Within ωB97X-D3(BJ), the transition state of the gas-phase ligand exchange CrO2Cl2 + SiH3N(CH3)2 → CrO2(N(CH3)2)Cl + SiH3Cl (singlet path) is found to have a distance between the Cr and Cl atoms of the bond being broken of 2.53 Å, a bond order (Mayer) of the Cr–Cl bond undergoing cleavage of 0.50, a distance between the Si and N atoms of the bond being broken of 2.07 Å, a bond order (Mayer) of the Si–N bond undergoing cleavage of 0.51, a Cr···N separation in the nascent bond of 1.96 Å and a Mayer bond index for the forming Cr-N bond of 0.77.